Relaxed structures from a DFT study of acetic acid adsorbed on hydroxylated α-Al2O3(1-102), with 4.1 terminal OH and 4.1 bridging OH per nm²

They can include metastable forms and reference structures, such as a clean host or a free molecule. Learned potentials proposed many of the starting structures, and made any amorphous part.

A slab (Al60C2H24O102), relaxed in r2SCAN+rVV10 with the first 65 atoms held:
188
Lattice="10.7983 0 0 0.6738 11.2722 0 0 0 34" pbc="T T F"
H 9.309 0.597 5
H 5.128 2.852 5.002
H 0.938 5.106 5
H 7.551 7.364 5.001
H 3.372 9.616 5.002
O 9.184 0.006 5.743
O 5 2.26 5.744
O 0.815 4.515 5.743
O 7.428 6.771 5.744
O 3.245 9.024 5.744
H 6.199 1.309 6.363
H 2.016 3.564 6.362
H 8.631 5.818 6.363
H 4.444 8.073 6.362
H 11.059 10.328 6.363
O 6.59 0.655 7.027
O 2.405 2.909 7.026
O 9.019 5.164 7.027
O 4.834 7.418 7.027
O 0.65 9.673 7.026
O 1.938 0.255 7.116
O 8.552 2.51 7.116
O 4.368 4.764 7.116
O 10.981 7.018 7.116
O 6.796 9.273 7.116
Al 8.48 0.653 7.254
Al 4.296 2.907 7.255
Al 10.91 5.162 7.255
Al 6.725 7.416 7.255
Al 2.541 9.671 7.255
Al 1.013 1.689 7.575
Al 7.627 3.944 7.575
Al 3.443 6.198 7.575
Al 10.056 8.452 7.575
Al 5.872 10.707 7.576
O 10.252 0.896 8.113
O 4.387 1.123 8.067
O 6.068 3.151 8.114
O 0.202 3.378 8.067
O 1.883 5.405 8.114
O 6.816 5.633 8.067
O 8.497 7.659 8.114
O 2.631 7.887 8.067
O 4.312 9.914 8.114
O 9.245 10.141 8.067
Al 2.867 0.288 8.807
Al 9.481 2.543 8.807
Al 5.297 4.797 8.807
Al 1.112 7.052 8.807
Al 7.726 9.306 8.807
Al 6.195 1.466 8.877
Al 2.01 3.721 8.877
Al 8.624 5.976 8.878
Al 4.439 8.23 8.877
Al 11.053 10.484 8.877
O 7.992 1.322 9.22
O 1.819 1.793 9.235
O 3.807 3.576 9.22
O 8.433 4.047 9.235
O 10.421 5.831 9.22
O 4.249 6.301 9.235
O 6.236 8.085 9.22
O 10.862 8.556 9.235
O 2.051 10.34 9.22
O 6.678 10.811 9.236
O 10.101 2.157 10.532
O 5.906 4.414 10.535
O 1.728 6.664 10.54
O 8.337 8.913 10.54
O 4.151 11.169 10.532
O 5.496 1.73 10.55
O 1.311 3.975 10.561
O 7.923 6.237 10.558
O 3.736 8.481 10.561
O 10.353 10.731 10.555
Al 8.589 0.915 10.889
Al 1.114 2.06 10.931
Al 4.409 3.183 10.907
Al 7.707 4.314 10.923
Al 11.023 5.428 10.9
Al 3.542 6.567 10.933
Al 6.826 7.695 10.903
Al 10.141 8.826 10.927
Al 2.656 9.949 10.902
Al 5.956 11.08 10.93
O 7.1 0.081 11.592
O 1.233 0.348 11.611
O 2.914 2.351 11.643
O 7.854 2.605 11.609
O 9.526 4.606 11.642
O 3.661 4.859 11.627
O 5.341 6.857 11.646
O 10.274 7.116 11.614
O 1.154 9.113 11.635
O 6.087 9.363 11.625
Al 3.041 0.64 12.34
Al 6.358 1.764 12.328
Al 9.657 2.886 12.3
Al 5.447 5.144 12.35
Al 8.784 6.293 12.322
Al 1.292 7.4 12.306
Al 7.881 9.675 12.327
Al 11.228 10.78 12.335
Al 2.177 4.019 12.362
Al 4.588 8.537 12.352
O 9.466 0.963 12.648
O 4.848 0.54 12.671
O 0.66 2.79 12.713
O 5.286 3.239 12.688
O 7.274 5.067 12.684
O 1.077 5.482 12.679
O 3.094 7.298 12.722
O 7.699 7.75 12.692
O 9.693 9.574 12.722
O 3.497 9.987 12.682
O 6.98 1.272 13.948
O 2.298 0.868 14.03
O 8.911 3.118 14.03
O 2.758 3.644 14.045
O 9.366 5.872 14.033
O 0.555 7.657 13.998
O 5.188 8.137 14.035
O 0.987 10.389 14.04
O 4.782 5.399 14.07
O 7.166 9.949 14.053
Al 8.716 1.19 14.267
Al 0.38 5.74 14.346
Al 6.975 8.001 14.349
Al 5.452 0.307 14.445
Al 1.303 2.352 14.435
Al 4.615 3.449 14.409
Al 7.869 4.671 14.358
Al 10.323 9.162 14.429
Al 2.825 10.284 14.378
Al 3.726 6.874 14.456
O 4.58 1.789 15.012
O 0.482 4.066 15.112
O 7.13 6.355 15.136
O 4.615 10.556 15.148
O 10.505 1.547 15.154
O 6.417 3.861 15.161
O 2.166 6.087 15.176
O 8.806 8.351 15.18
O 2.92 8.579 15.152
O 9.506 10.864 15.206
Al 9.799 3.231 15.657
Al 1.372 7.764 15.65
Al 7.98 9.999 15.673
Al 3.207 1.019 15.835
Al 2.248 4.277 15.936
Al 5.599 5.533 15.878
Al 8.863 6.552 15.923
Al 4.695 8.815 15.922
Al 11.288 11.047 15.983
O 2.136 2.433 16.136
O 8.703 4.627 16.101
O 4.605 6.978 16.147
O 11.223 9.181 16.119
O 6.32 0.162 16.249
O 4.125 4.257 16.215
O 10.736 6.525 16.211
O 6.602 8.807 16.243
O 2.374 11.061 16.259
O 8.645 2.343 16.774
Al 7.145 3.375 16.759
H 4.362 3.622 16.911
H 0.351 5.867 16.864
H 6.948 8.133 16.884
H 2.696 10.385 16.897
H 8.999 1.485 17.204
O 4.308 0.658 17.42
C 5.808 0.837 17.395
O 6.01 2.162 17.402
O 1.544 4.935 17.464
O 6.405 4.898 17.485
O 8.156 7.006 17.53
O 4.148 9.459 17.539
O 9.908 0.295 17.56
H 4.782 10.976 17.662
H 7.04 5.575 17.802
H 1.443 4.335 18.204
H 8.748 7.341 18.206
H 4.09 8.817 18.249
H 10.505 0.486 18.285
C 6.337 0.148 18.64
H 7.427 0.217 18.638
H 6.718 10.368 18.654
H 5.947 0.646 19.526

A slab (Al60C2H24O102), relaxed in r2SCAN+rVV10 with the first 65 atoms held:
188
Lattice="10.7983 0 0 0.6738 11.2722 0 0 0 34" pbc="T T F"
H 9.309 0.597 5
H 5.128 2.852 5.002
H 0.938 5.106 5
H 7.551 7.364 5.001
H 3.372 9.616 5.002
O 9.184 0.006 5.743
O 5 2.26 5.744
O 0.815 4.515 5.743
O 7.428 6.771 5.744
O 3.245 9.024 5.744
H 6.199 1.309 6.363
H 2.016 3.564 6.362
H 8.631 5.818 6.363
H 4.444 8.073 6.362
H 11.059 10.328 6.363
O 6.59 0.655 7.027
O 2.405 2.909 7.026
O 9.019 5.164 7.027
O 4.834 7.418 7.027
O 0.65 9.673 7.026
O 1.938 0.255 7.116
O 8.552 2.51 7.116
O 4.368 4.764 7.116
O 10.981 7.018 7.116
O 6.796 9.273 7.116
Al 8.48 0.653 7.254
Al 4.296 2.907 7.255
Al 10.91 5.162 7.255
Al 6.725 7.416 7.255
Al 2.541 9.671 7.255
Al 1.013 1.689 7.575
Al 7.627 3.944 7.575
Al 3.443 6.198 7.575
Al 10.056 8.452 7.575
Al 5.872 10.707 7.576
O 10.252 0.896 8.113
O 4.387 1.123 8.067
O 6.068 3.151 8.114
O 0.202 3.378 8.067
O 1.883 5.405 8.114
O 6.816 5.633 8.067
O 8.497 7.659 8.114
O 2.631 7.887 8.067
O 4.312 9.914 8.114
O 9.245 10.141 8.067
Al 2.867 0.288 8.807
Al 9.481 2.543 8.807
Al 5.297 4.797 8.807
Al 1.112 7.052 8.807
Al 7.726 9.306 8.807
Al 6.195 1.466 8.877
Al 2.01 3.721 8.877
Al 8.624 5.976 8.878
Al 4.439 8.23 8.877
Al 11.053 10.484 8.877
O 7.992 1.322 9.22
O 1.819 1.793 9.235
O 3.807 3.576 9.22
O 8.433 4.047 9.235
O 10.421 5.831 9.22
O 4.249 6.301 9.235
O 6.236 8.085 9.22
O 10.862 8.556 9.235
O 2.051 10.34 9.22
O 6.678 10.811 9.236
O 10.097 2.154 10.538
O 5.912 4.405 10.537
O 1.727 6.663 10.534
O 8.338 8.921 10.537
O 4.153 11.173 10.54
O 5.492 1.718 10.559
O 1.308 3.974 10.557
O 7.922 6.233 10.556
O 3.737 8.488 10.558
O 10.35 10.741 10.557
Al 8.588 0.925 10.902
Al 1.111 2.058 10.933
Al 4.402 3.173 10.901
Al 7.72 4.311 10.93
Al 11.019 5.432 10.899
Al 3.536 6.567 10.929
Al 6.828 7.689 10.899
Al 10.148 8.826 10.928
Al 2.652 9.95 10.905
Al 5.956 11.081 10.929
O 7.095 0.098 11.639
O 1.234 0.349 11.62
O 2.914 2.344 11.634
O 7.844 2.6 11.617
O 9.528 4.602 11.628
O 3.661 4.853 11.606
O 5.341 6.856 11.626
O 10.274 7.114 11.606
O 1.158 9.115 11.628
O 6.088 9.37 11.612
Al 3.032 0.64 12.345
Al 9.664 2.89 12.308
Al 2.169 4.022 12.342
Al 5.466 5.142 12.304
Al 8.784 6.285 12.33
Al 1.285 7.402 12.302
Al 4.593 8.54 12.339
Al 7.892 9.657 12.308
Al 11.218 10.789 12.342
Al 6.357 1.766 12.351
O 4.846 0.546 12.715
O 9.449 0.973 12.68
O 0.671 2.788 12.709
O 5.267 3.221 12.684
O 7.277 5.056 12.695
O 1.081 5.483 12.676
O 3.09 7.304 12.696
O 7.692 7.742 12.68
O 9.702 9.56 12.701
O 3.514 9.997 12.696
O 8.938 3.157 13.996
O 2.772 3.632 14.016
O 4.747 5.412 13.99
O 9.378 5.887 14.015
O 0.568 7.663 13.994
O 5.194 8.132 14.015
O 7.168 9.932 14.008
O 1.01 10.396 14.022
O 2.367 0.893 14.057
O 6.946 1.367 14.057
Al 5.408 0.147 14.44
Al 8.762 1.232 14.358
Al 1.316 2.375 14.45
Al 4.552 3.468 14.359
Al 7.9 4.668 14.417
Al 0.379 5.739 14.353
Al 3.699 6.913 14.424
Al 6.98 7.985 14.352
Al 10.329 9.164 14.418
Al 2.826 10.289 14.397
O 6.381 3.845 15.13
O 0.501 4.067 15.113
O 7.124 6.313 15.123
O 2.931 8.562 15.114
O 9.54 10.817 15.114
O 10.553 1.568 15.168
O 4.714 1.803 15.175
O 2.184 6.083 15.167
O 8.798 8.332 15.156
O 4.628 10.56 15.226
Al 9.759 3.264 15.647
Al 5.562 5.514 15.633
Al 8.01 9.99 15.631
Al 1.376 7.773 15.654
Al 3.172 1.014 15.935
Al 6.485 2.092 15.931
Al 2.263 4.303 15.978
Al 8.894 6.549 15.978
Al 4.688 8.787 15.988
Al 11.302 11.053 15.97
O 2.166 2.474 16.114
O 8.816 4.691 16.12
O 4.637 6.935 16.109
O 11.227 9.194 16.114
O 6.415 0.167 16.17
O 8.362 2.046 16.208
O 4.175 4.294 16.205
O 10.78 6.551 16.205
O 6.596 8.811 16.22
O 2.367 11.025 16.212
H 8.75 1.382 16.868
H 4.566 3.666 16.878
H 0.374 5.898 16.869
H 6.982 8.16 16.885
H 2.693 10.374 16.889
H 6.534 11.245 17.37
O 9.911 0.42 17.486
O 5.852 2.668 17.501
O 1.581 4.963 17.497
O 8.2 7.205 17.489
O 3.941 9.274 17.543
O 3.651 0.828 17.689
H 6.492 3.036 18.111
H 3.781 8.538 18.136
H 1.446 4.347 18.218
H 10.414 11.077 18.201
H 8.138 6.653 18.268
O 6.175 11.067 18.396
C 4.323 0.241 18.567
C 3.747 0.125 19.938
H 3.349 11.229 19.87
H 3.91 1.076 20.452
H 4.912 10.607 20.498

A slab (Al60C2H24O102), relaxed in r2SCAN+rVV10 with the first 65 atoms held:
188
Lattice="10.7983 0 0 0.6738 11.2722 0 0 0 34" pbc="T T F"
H 9.309 0.597 5
H 5.128 2.852 5.002
H 0.938 5.106 5
H 7.551 7.364 5.001
H 3.372 9.616 5.002
O 9.184 0.006 5.743
O 5 2.26 5.744
O 0.815 4.515 5.743
O 7.428 6.771 5.744
O 3.245 9.024 5.744
H 6.199 1.309 6.363
H 2.016 3.564 6.362
H 8.631 5.818 6.363
H 4.444 8.073 6.362
H 11.059 10.328 6.363
O 6.59 0.655 7.027
O 2.405 2.909 7.026
O 9.019 5.164 7.027
O 4.834 7.418 7.027
O 0.65 9.673 7.026
O 1.938 0.255 7.116
O 8.552 2.51 7.116
O 4.368 4.764 7.116
O 10.981 7.018 7.116
O 6.796 9.273 7.116
Al 8.48 0.653 7.254
Al 4.296 2.907 7.255
Al 10.91 5.162 7.255
Al 6.725 7.416 7.255
Al 2.541 9.671 7.255
Al 1.013 1.689 7.575
Al 7.627 3.944 7.575
Al 3.443 6.198 7.575
Al 10.056 8.452 7.575
Al 5.872 10.707 7.576
O 10.252 0.896 8.113
O 4.387 1.123 8.067
O 6.068 3.151 8.114
O 0.202 3.378 8.067
O 1.883 5.405 8.114
O 6.816 5.633 8.067
O 8.497 7.659 8.114
O 2.631 7.887 8.067
O 4.312 9.914 8.114
O 9.245 10.141 8.067
Al 2.867 0.288 8.807
Al 9.481 2.543 8.807
Al 5.297 4.797 8.807
Al 1.112 7.052 8.807
Al 7.726 9.306 8.807
Al 6.195 1.466 8.877
Al 2.01 3.721 8.877
Al 8.624 5.976 8.878
Al 4.439 8.23 8.877
Al 11.053 10.484 8.877
O 7.992 1.322 9.22
O 1.819 1.793 9.235
O 3.807 3.576 9.22
O 8.433 4.047 9.235
O 10.421 5.831 9.22
O 4.249 6.301 9.235
O 6.236 8.085 9.22
O 10.862 8.556 9.235
O 2.051 10.34 9.22
O 6.678 10.811 9.236
O 10.096 2.153 10.538
O 5.913 4.404 10.537
O 1.728 6.663 10.534
O 8.337 8.922 10.538
O 4.152 11.172 10.539
O 5.493 1.718 10.559
O 1.308 3.974 10.556
O 7.922 6.235 10.556
O 3.738 8.488 10.558
O 10.35 10.741 10.557
Al 8.588 0.925 10.902
Al 1.11 2.058 10.932
Al 4.403 3.173 10.901
Al 7.72 4.311 10.931
Al 11.02 5.432 10.899
Al 3.537 6.566 10.93
Al 6.828 7.69 10.9
Al 10.148 8.827 10.928
Al 2.652 9.949 10.905
Al 5.955 11.082 10.927
O 7.095 0.1 11.644
O 1.233 0.349 11.618
O 2.914 2.343 11.631
O 7.843 2.599 11.62
O 9.528 4.601 11.626
O 3.663 4.852 11.607
O 5.343 6.857 11.627
O 10.275 7.114 11.605
O 1.158 9.114 11.628
O 6.089 9.372 11.616
Al 3.026 0.64 12.342
Al 9.665 2.889 12.309
Al 2.168 4.021 12.34
Al 5.466 5.142 12.307
Al 8.786 6.286 12.329
Al 1.287 7.401 12.302
Al 4.592 8.539 12.341
Al 7.891 9.658 12.312
Al 11.218 10.789 12.342
Al 6.359 1.765 12.354
O 4.844 0.547 12.705
O 9.447 0.971 12.682
O 0.671 2.786 12.707
O 5.269 3.218 12.687
O 7.278 5.057 12.695
O 1.082 5.483 12.674
O 3.093 7.303 12.696
O 7.692 7.745 12.683
O 9.701 9.56 12.702
O 3.515 9.997 12.697
O 8.936 3.155 13.993
O 2.771 3.63 14.01
O 4.75 5.41 13.992
O 9.381 5.889 14.009
O 0.573 7.663 13.993
O 5.198 8.133 14.015
O 7.167 9.944 14.022
O 1.009 10.395 14.021
O 2.368 0.89 14.054
O 6.94 1.351 14.078
Al 5.388 0.153 14.419
Al 8.767 1.23 14.364
Al 1.321 2.371 14.449
Al 4.545 3.466 14.36
Al 7.907 4.673 14.416
Al 0.381 5.739 14.353
Al 3.702 6.912 14.425
Al 6.978 7.977 14.354
Al 10.338 9.162 14.416
Al 2.827 10.293 14.4
O 6.383 3.846 15.13
O 0.503 4.066 15.11
O 7.124 6.31 15.124
O 2.934 8.563 15.112
O 9.537 10.813 15.119
O 10.557 1.565 15.164
O 4.718 1.791 15.164
O 2.188 6.082 15.166
O 8.803 8.326 15.153
O 4.641 10.561 15.234
Al 9.763 3.264 15.645
Al 5.562 5.509 15.644
Al 8.024 9.965 15.634
Al 1.381 7.772 15.656
Al 6.497 2.142 15.926
Al 3.176 1.017 15.965
Al 2.264 4.303 15.98
Al 8.897 6.544 15.983
Al 4.691 8.784 15.992
Al 11.305 11.053 15.976
O 2.166 2.475 16.112
O 8.823 4.692 16.109
O 4.64 6.935 16.109
O 11.229 9.193 16.113
O 6.439 0.167 16.224
O 8.367 2.041 16.189
O 4.175 4.286 16.198
O 10.782 6.55 16.204
O 6.606 8.813 16.227
O 2.368 11.021 16.21
H 8.75 1.393 16.869
H 4.576 3.655 16.872
H 0.38 5.898 16.869
H 6.997 8.156 16.891
H 2.696 10.372 16.89
H 5.957 0.013 17.168
O 9.911 0.427 17.483
O 5.903 2.79 17.469
O 1.579 4.97 17.494
O 8.198 7.207 17.487
O 3.937 9.273 17.536
O 3.637 0.847 17.705
H 5.804 2.212 18.226
H 1.444 4.366 18.226
H 8.082 6.634 18.246
H 3.804 8.554 18.157
H 10.433 11.111 18.223
O 6.156 11.13 18.467
C 4.289 0.21 18.596
H 3.224 11.021 19.734
C 4.269 11.267 19.906
H 3.628 0.929 20.472
H 4.766 10.49 20.48

A slab (Al60H20O100), relaxed in r2SCAN+rVV10 with the first 65 atoms held:
180
Lattice="10.7983 0 0 0.6738 11.2722 0 0 0 30" pbc="T T F"
H 9.309 0.597 5
H 5.128 2.852 5.002
H 0.938 5.106 5
H 7.551 7.364 5.001
H 3.372 9.616 5.002
O 9.184 0.006 5.743
O 5 2.26 5.744
O 0.815 4.515 5.743
O 7.428 6.771 5.744
O 3.245 9.024 5.744
H 6.199 1.309 6.363
H 2.016 3.564 6.362
H 8.631 5.818 6.363
H 4.444 8.073 6.362
H 11.059 10.328 6.363
O 6.59 0.655 7.027
O 2.405 2.909 7.026
O 9.019 5.164 7.027
O 4.834 7.418 7.027
O 0.65 9.673 7.026
O 1.938 0.255 7.116
O 8.552 2.51 7.116
O 4.368 4.764 7.116
O 10.981 7.018 7.116
O 6.796 9.273 7.116
Al 8.48 0.653 7.254
Al 4.296 2.907 7.255
Al 10.91 5.162 7.255
Al 6.725 7.416 7.255
Al 2.541 9.671 7.255
Al 1.013 1.689 7.575
Al 7.627 3.944 7.575
Al 3.443 6.198 7.575
Al 10.056 8.452 7.575
Al 5.872 10.707 7.576
O 10.252 0.896 8.113
O 4.387 1.123 8.067
O 6.068 3.151 8.114
O 0.202 3.378 8.067
O 1.883 5.405 8.114
O 6.816 5.633 8.067
O 8.497 7.659 8.114
O 2.631 7.887 8.067
O 4.312 9.914 8.114
O 9.245 10.141 8.067
Al 2.867 0.288 8.807
Al 9.481 2.543 8.807
Al 5.297 4.797 8.807
Al 1.112 7.052 8.807
Al 7.726 9.306 8.807
Al 6.195 1.466 8.877
Al 2.01 3.721 8.877
Al 8.624 5.976 8.878
Al 4.439 8.23 8.877
Al 11.053 10.484 8.877
O 7.992 1.322 9.22
O 1.819 1.793 9.235
O 3.807 3.576 9.22
O 8.433 4.047 9.235
O 10.421 5.831 9.22
O 4.249 6.301 9.235
O 6.236 8.085 9.22
O 10.862 8.556 9.235
O 2.051 10.34 9.22
O 6.678 10.811 9.236
O 10.099 2.16 10.533
O 5.902 4.405 10.541
O 1.731 6.66 10.537
O 8.338 8.91 10.538
O 4.158 11.172 10.536
O 5.495 1.73 10.556
O 1.312 3.974 10.561
O 7.921 6.233 10.555
O 3.738 8.483 10.56
O 10.354 10.736 10.552
Al 8.581 0.915 10.89
Al 1.113 2.055 10.929
Al 4.411 3.179 10.906
Al 7.703 4.307 10.92
Al 11.023 5.428 10.898
Al 3.544 6.57 10.933
Al 6.826 7.697 10.905
Al 10.139 8.83 10.925
Al 2.66 9.953 10.9
Al 5.965 11.08 10.947
O 7.102 0.078 11.599
O 1.239 0.349 11.608
O 2.914 2.355 11.645
O 7.848 2.603 11.617
O 9.523 4.607 11.642
O 3.665 4.858 11.632
O 5.34 6.85 11.641
O 10.28 7.115 11.606
O 1.162 9.113 11.625
O 6.087 9.359 11.615
Al 3.073 0.638 12.332
Al 9.645 2.885 12.296
Al 8.786 6.305 12.303
Al 1.296 7.405 12.297
Al 4.596 8.54 12.348
Al 7.881 9.669 12.337
Al 11.232 10.778 12.324
Al 6.336 1.743 12.355
Al 2.181 4.023 12.351
Al 5.441 5.141 12.353
O 9.472 0.969 12.648
O 4.856 0.559 12.716
O 0.651 2.798 12.708
O 5.284 3.239 12.724
O 7.266 5.065 12.676
O 1.08 5.481 12.676
O 3.093 7.294 12.712
O 7.696 7.735 12.69
O 9.706 9.565 12.704
O 3.509 9.993 12.682
O 2.283 0.89 14.005
O 6.992 1.313 13.956
O 2.76 3.641 14.045
O 9.368 5.881 14.02
O 0.557 7.661 13.994
O 5.175 8.13 14.021
O 7.198 9.902 14.027
O 1.01 10.383 14.018
O 8.912 3.139 14.053
O 4.792 5.392 14.09
Al 8.71 1.16 14.263
Al 7.89 4.707 14.317
Al 0.381 5.76 14.334
Al 1.274 2.382 14.408
Al 4.606 3.442 14.433
Al 6.957 8.033 14.358
Al 10.326 9.179 14.422
Al 2.815 10.249 14.361
Al 3.735 6.906 14.454
Al 5.576 0.342 14.683
O 0.483 4.075 15.099
O 7.144 6.349 15.138
O 2.92 8.57 15.122
O 9.569 10.832 15.139
O 10.489 1.561 15.168
O 4.59 1.819 15.181
O 6.46 3.881 15.241
O 2.167 6.088 15.17
O 8.829 8.351 15.207
O 4.579 10.602 15.22
Al 1.379 7.773 15.648
Al 3.098 1.002 15.672
Al 9.825 3.213 15.658
Al 7.996 10.019 15.692
Al 2.234 4.297 15.917
Al 5.587 5.565 15.861
Al 8.881 6.623 15.921
Al 4.673 8.853 16.004
Al 11.283 11.039 15.994
O 2.121 2.439 16.124
O 8.784 4.681 16.11
O 11.24 9.185 16.124
O 6.436 0.088 16.238
O 4.115 4.294 16.223
O 10.747 6.54 16.206
O 4.592 6.986 16.158
O 6.561 8.752 16.203
O 2.355 11.077 16.258
Al 7.418 3.692 16.729
O 8.627 2.419 16.888
H 11.147 5.88 16.86
H 6.878 8.113 16.877
H 2.754 10.406 16.898
H 4.286 3.686 16.951
H 8.966 1.496 17.27
O 9.838 0.345 17.523
O 1.539 4.919 17.462
O 3.943 9.44 17.532
O 6.424 4.919 17.554
O 8.164 6.958 17.555
H 6.992 5.651 17.904
H 1.405 4.293 18.175
H 8.717 7.371 18.221
H 3.788 8.795 18.223
H 10.33 0.367 18.343
